Computed values

At the r²SCAN+rVV10 level, the 180° (110) wall between ferroelectric domains of Pca21 orthorhombic Hf0.5Zr0.5O2 (with the tetragonal pattern kept and the polar layers shifted by half a cell, cations ordered in planes that alternate along b) shows a mean bond length of Hf (inside a domain) of 2.144 Å, a mean bond length of Zr (inside a domain) of 2.160 Å, a mean bond length of Hf (at the wall) of 2.183 Å, a mean bond length of Zr (at the wall) of 2.176 Å, a mean bond length of Hf (at the moving wall's transition state) of 2.166 Å and a mean bond length of Zr (at the moving wall's transition state) of 2.172 Å.